Computed values

* gas-phase dissociative ionization e⁻ + Ir(EtCp)(cod) → Ir(cod) + EtCp⁺ + 2 e⁻, cod: 1,5-cyclooctadiene: r2SCAN-D4//ωB97X-D3(BJ) (remark: not checked against measurements; a ground state's spin is unsure) 0 K thermochemical threshold energy 12.55 eV
* the reaction Nb(N(CH3)2)5(g) + 2 SiCl4(g) + 3/2 H2(g) → NbSi2(s) + 5 HCN(g) + 5 CH4(g) + 8 HCl(g): r2SCAN+rVV10//rev-vdW-DF2 (remark: this method missed its lab check, putting depositions too far uphill) reaction energy from total electronic energies 12.42 eV, reaction free energy at 200 °C with each gas at 1 bar 1.55 eV, reaction free energy at 300 °C with each gas at 1 bar -0.45 eV, reaction free energy at 400 °C with each gas at 1 bar -2.44 eV
* loss of H⁺ and H<sub>2</sub>O from [Al(C<sub>4</sub>H<sub>4</sub>O<sub>6</sub>)(H<sub>2</sub>O)<sub>4</sub>]⁺ to give [Al(C<sub>4</sub>H<sub>3</sub>O<sub>6</sub>)(H<sub>2</sub>O)<sub>3</sub>] in water, ligand, in any protonation state: L-tartrate: LC-ωPBE-D3(BJ)/SMD//B3LYP-D4 with no outer waters and a literature proton hydration energy (remark: the same calculation in ωB97M-V/SMD missed its lab check; the method's mean absolute error on like measurements is 4.1 log units) pKa (25 °C) 0.9
* amorphous HfO2 with 6.7 OH per nm², reaction O-H* + Hf(MeCp)2Me2 → O-Hf(MeCp)2Me* + CH4 (Hf(MeCp)2Me2 = dimethylbis(methylcyclopentadienyl)hafnium), 1.19 nm² cell, gas at 10 Pa: transition-state theory on rev-vdW-DF2//r2SCAN+rVV10 (remark: not checked against measurements; one patch of a glass that a learned potential made) E<sub>a</sub> for desorption of the gaseous product (Arrhenius, 250 °C) 0.12 eV, log10 of the desorption rate constant of the gaseous product in s⁻¹ at 250 °C 11.8
* Si [Fd-3m, cubic], relaxed [100] tensile loading at a fixed hydrostatic pressure of −2 GPa, stress and strain measured from equilibrium at that pressure: r²SCAN true stress at 1% tensile strain 1.34 GPa, true stress at 2.5% tensile strain 3.40 GPa, true stress at 5% tensile strain 6.89 GPa, true stress at 7.5% tensile strain 10.4 GPa, true stress at 10% tensile strain 13.8 GPa, true stress at 12.5% tensile strain 17.2 GPa
* amorphous In-Ga-Zn oxide (In:Ga:Zn = 1:3:2), O atom (bonded to 1 In, 2 Ga and 1 Zn; 3.38 Å from the defect) at interstitial H (charge -1; as a hydroxyl; nearest metals Ga at 2.4 Å, Zn at 2.7 Å, Ga at 2.9 Å, In at 3.1 Å and In at 3.2 Å): LAK on r2SCAN geometries (remark: such values missed their lab check; a learned potential made the glass; metals trap two of the electrons, and in HSE06 such forms are almost never as stable as charge +1; includes a lasting rearrangement of the glass) C_Q (e²qQ/h) of ¹⁷O 3.05 MHz
* hydroxylated monoclinic ZrO2(-111), with 4.5 bridging OH per nm², reaction O-H* + HfI4 → O-HfI3* + HI, 1.33 nm² cell: optB88-vdW//r2SCAN+rVV10 (remark: r2SCAN+rVV10 missed its lab check on barriers; a lower path may exist; includes a rearrangement of the surface; other bonds change too) surface reaction barrier starting from the adsorbed state 1.11 eV
* the aqueous cleavage of the Si-O bond of SiF2-O in the ring SiF2O(SiH2O) (a cluster model of strained SiO2) by acid hydrolysis with H3O⁺, 3 further explicit waters, etchant at 1 mol/L, associative path: ωB97M-V/SMD//B3LYP-D4 (remark: this method missed its lab check; the change with temperature is unreliable; rough, as its top isn't a saddle; probably too high, as the hydronium must stay beside the bond) largest free energy barrier at 80 °C measured from the reactants or any preceding minimum 46.9 kJ/mol, log10 of the Eyring rate constant per bond (s⁻¹) at 80 °C and 1 M etchant 5.9, largest free energy barrier at 160 °C measured from the reactants or any preceding minimum 60.7 kJ/mol, log10 of the Eyring rate constant per bond (s⁻¹) at 160 °C and 1 M etchant 5.6
* B2* → 2 B* on the Al-terminated (110) surface of Al<sub>3</sub>Ti: optB88-vdW//rev-vdW-DF2 (remark: not checked against measurements; the surface itself rearranges) ΔE<sub>rxn</sub> (species adsorbed separately) 1.77 eV
* the gas-phase dissociative electron attachment e⁻ + O2CH → HCO⁻ + O, parent molecule: the neutral radical of the formato ligand: PBE0-D3(BJ)//ωB97X-D3(BJ) (remark: not checked against measurements) 0 K thermochemical threshold energy 4.17 eV
* lone titanium adatom on suspended monolayer 1H-MoSe<sub>2</sub> with one oxygen dopant replacing an Se atom of the upper face: RPBE on r2SCAN+rVV10 geometries (remark: not checked against measurements; from below, a trap on the path costs more to leave; assumes that the spin changes freely) energy barrier for penetration through the sheet from above, measured from the landing site 1.23 eV, bottom-to-top penetration barrier (E<sub>b</sub>) from the as-landed adsorbed state 0.42 eV
* MgO, substitutional Cu on the Mg site (CuMg): DD-RSH-CAM distance between Cu and its nearest neighbor O in the +2 charge state 1.90 Å, displacement of Cu from the lattice site in charge state +2 0.13 Å, distance between Cu and its nearest neighbor O in the +1 charge state 2.00 Å, displacement of Cu from the lattice site in charge state +1 0.00 Å, distance between Cu and its nearest neighbor O in the 0 charge state 2.07 Å, displacement of Cu from the lattice site in charge state 0 0.00 Å
* removal of one fluorine atom from an isolated GaFBr molecule to leave GaBr: PBE0-D3(BJ)//ωB97X-D3(BJ) (remark: not checked against measurements) energy required to break the bond at T = 0 K 3.11 eV
* gas-phase dissociation GaMe2(SiH3) → GaMe2 + SiH3: B2GP-PLYP-D3(BJ)//ωB97X-D3(BJ) (remark: not checked against measurements) energy required to break the bond at T = 0 K 2.94 eV
* C [Fd-3m, cubic], (110)[1-10] shear loading, all other σ<sub>ij</sub> = 0: PBEsol true shear stress at a shear strain of 21% 91.7 GPa, true shear stress at a shear strain of 24.5% 103.6 GPa, true shear stress at a shear strain of 28% 113.0 GPa, true shear stress at a shear strain of 31.5% 120.4 GPa, true shear stress at a shear strain of 35% 126.3 GPa, true shear stress at a shear strain of 38.5% 130.2 GPa
* the reaction Al(C2H5)3* + IrCl(CO)3* → Al(C2H5)3Cl* + Ir(CO)3* on Al/Ir-terminated IrAl(110): optB88-vdW//rev-vdW-DF2 (remark: the same calculation in rev-vdW-DF2 missed its lab check; a bond is so stretched that an adsorbate may be little more than its pieces; the barrier may be far too high, as the path may not begin at the reactant's lowest pose; no saddle was found on the path) E<sub>a</sub> along the proposed path (from separately adsorbed reactants) 0.53 eV
* hexagonal La2O3 [P-3m1], Si on O's site, on the 2d site with 4 La + 3 O neighbours at a mean 2.60 Å, with the pure elements as reservoirs: HSE06 (remark: not checked against measurements) ΔE<sub>f</sub>(q = +4) with the Fermi energy at the VBM -5.98 eV, ΔE<sub>f</sub>(q = 0) with the Fermi energy at the VBM 9.06 eV, ΔE<sub>f</sub>(q = -2) with the Fermi energy at the VBM 16.98 eV
* Σ5 (001) twist grain boundary in fluorite CoSi2: r²SCAN (remark: not checked against measurements; a lower structure may exist) specific grain boundary energy 1.319 J m-2, V<sub>xs</sub>/A 0.15 Å
* β-Si<sub>3</sub>N<sub>4</sub>(10-10) bearing 4.5 NH<sub>2</sub> groups and 4.5 NH groups per nm², reaction NH2* + HCOOH → O2CH* + NH3 (surface group's replacement), lateral cell area of 1.32 nm²: rev-vdW-DF2//r2SCAN+rVV10 (remark: not checked against measurements; a barrierless path may exist) barrier height referenced to the adsorbed state 0.95 eV, transition state energy with respect to the isolated reactants 0.08 eV, E<sub>a</sub>,rev (from adsorbed products) 0.94 eV
* gas-phase reaction e + Mo(CO)(NH<sub>3</sub>) → NH<sub>3</sub>⁺ + Mo(CO) + 2e: CCSD(T)//ωB97X-D3(BJ) (remark: not checked against measurements) 0 K thermochemical threshold energy 11.32 eV
* the gas-phase ligand exchange Si(CH3)3(N(CH3)2) + AlCl3 → SiCl(CH3)2(N(CH3)2) + Al(CH3)Cl2: ωB97X-D3(BJ) Si–C bond distance (reacting bond, first reactant) 1.87 Å, MBO(Si–C) for the reacting bond in the first reactant 1.13, atomic charge of Si in the first reactant from Hirshfeld population analysis 0.41 e, Al–Cl bond length (reacting bond, second reactant) 2.07 Å, Mayer bond index for the Al-Cl bond that reacts in the second reactant 1.27, charge on the aluminum centre in the second reactant by Hirshfeld partitioning 0.54 e
* ZnGaInO<sub>4</sub> [P2/m, monoclinic], F–F complex (F<sub>i</sub>–F<sub>i</sub>), Ga and Zn ordered in rows, charge -1, spin 1/2, about Cs symmetry, nucleus: O with 2 Zn at 1.91 to 2.04 Å and 2 Ga at 1.93 to 2.05 Å, 2.44 Å from the atom with the most spin, mean of 2 alike: r2SCAN on HSE06 geometries (remark: this charge is never the stable one; in a test radical the isotropic part was over 25% off the all-electron value) ¹⁷O Fermi contact term -13.1 MHz, ¹⁷O anisotropic hfi parameter (A∥ − a)/2 -11.9 MHz
* the reactant complex of the gas-phase abstraction InCl3 + SiCl3 → InCl2 + SiCl4, doublet: PBE0-D3(BJ)//ωB97X-D3(BJ) (remark: not checked against measurements) enthalpy relative to the separated reactants at 298 K -34.3 kJ/mol
* ZnMe2 adsorbed on bare α-Al2O3(0001), molecular adsorption, coverage 0.73 nm⁻²: ωB97M-V//r2SCAN+rVV10 (remark: not checked against measurements; at best metastable, as a reacted form is lower in r2SCAN+rVV10) E<sub>ad</sub> (negative values indicate attraction to the surface) -0.78 eV